Simulation summary

- C49-TiSi2(131)/Si(111) interface with N substituted for Si, 1.3 x 10^14 cm^-2: r2SCAN meta-GGA (remark: another sort of site lies lower; a nearly equal site gives another shift; an idealized interface; this method failed its lab check) E(X_Si, interface) − E(X, main interface site) 0.00 eV, ΔE (Si-substitutional, 1st atomic layer of C49-TiSi2, vs. main interface site) 0.13 eV, impurity energy on the silicon sublattice deep inside C49-TiSi2, measured from the main interface site 1.48 eV, ΔE for the interstitial in bulk C49-TiSi2 vs. the main interface site 1.29 eV
- Zn substituting for Ge or Si at the Ge/Si(001) heterointerface, 1.69 x 10^14 cm^-2: HSE06 hybrid DFT energy change on moving the impurity from the main interface site to a substitutional site in the silicon interior 0.92 eV, energy at the substitutional site in the second Ge atomic layer relative to the main interface site 0.00 eV, energy change on moving the impurity from the main interface site to a substitutional site in the germanium interior -0.11 eV
- Br as an interstitial at the interface of Si on Si0.75Ge0.25(001), 1.66×10¹⁴ per cm²: HSE06 hybrid DFT (remark: the alloy is an ordered stand-in) E_rel of an interstitial in the Si0.75Ge0.25 interior vs. the main interface site 0.00 eV, relative energy of the interface interstitial (main interface site as zero) 0.00 eV, E(interstitial in Si interior) − E(main interface site) 0.04 eV
- S substituting for C at the Mo(110)/4H-SiC(0001) interface, 1.22 x 10^14 cm^-2: HSE06 hybrid DFT (remark: a lone dopant may differ; an idealized interface; the same calculation in r2SCAN failed its lab check on Si and Ge) substitutional site energy on the C site in the interior of 4H-SiC, relative to the main interface site 4.09 eV, relative energy of the dopant substituting for C in the fourth 4H-SiC atomic layer, referenced to the main interface site 1.83 eV, energy change on moving the impurity from the main interface site to a substitutional C site in the second atomic plane of 4H-SiC 0.00 eV
- Cl as an interstitial at the interface of HfSi2(010) on Si(001), 1.69×10¹⁴ per cm²: HSE06 hybrid DFT (remark: another sort of site lies lower; the contact is strongly strained; a lone dopant may differ; an idealized interface; the same calculation in r2SCAN failed its lab check) E(interstitial in Si interior) − E(main interface site) 2.81 eV, relative energy of the interface interstitial (main interface site as zero) 0.00 eV, E_rel (Si site, HfSi2 atomic layer 2, main interface site = 0) -0.13 eV, E_rel of an interstitial in the HfSi2 interior vs. the main interface site 1.86 eV
- oxygen in an interstitial site at the interface of a NiSi2(111) film on Si(111) with type-B orientation, 1.95 x 10^14 cm^-2: HSE06 hybrid DFT (remark: an idealized interface; the same calculation in r2SCAN failed its lab check) E(interstitial in Si interior) − E(main interface site) -0.10 eV, relative energy of the interface interstitial (main interface site as zero) 0.00 eV, E_rel of an interstitial in the NiSi2 interior vs. the main interface site 1.37 eV
- Mo in place of Ti at the interface of C49-TiSi2(010) on Si(001), 1.69×10¹⁴ per cm²: HSE06 hybrid DFT (remark: the contact is strongly strained; an idealized interface; the same calculation in r2SCAN failed its lab check) ΔE(X_Ti, layer 2 of C49-TiSi2), referenced to the main interface site 0.00 eV, impurity energy on the titanium sublattice deep inside C49-TiSi2, measured from the main interface site 0.88 eV
- substitutional Sc on the Al or Ga site at the Al0.5Ga0.5As/GaAs(001) heterointerface, 1.56 x 10^14 cm^-2: r2SCAN meta-GGA E_rel (Ga site, GaAs interior, main interface site = 0) 0.10 eV, E(Ga site, 8th atomic layer of GaAs) − E(main interface site) 0.10 eV, energy difference ΔE when replacing Ga in the fourth GaAs atomic layer, measured from the main interface site 0.10 eV, E_rel (Ga site, GaAs atomic layer 2, main interface site = 0) 0.06 eV, energy on the Al site in the first atomic layer of Al0.5Ga0.5As relative to the main interface site 0.07 eV, energy on the Ga site in the first atomic layer of Al0.5Ga0.5As relative to the main interface site 0.00 eV